DFT results

Crystal	Case	Method	Remark	Hole–dopant scattering potential (rms matrix element × cell volume) for states 0.52 Å⁻¹ apart and 0.30 eV from the band edge [eV Å³]
F-43m GaSb host with cadmium incorporated at 3.12% of the gallium lattice positions (5.5×10²⁰ cm⁻³)	neutral dopants in a periodic supercell, lattice constants fixed at the undoped r2SCAN+rVV10 values, without SOC	r2SCAN	not checked against measurements	78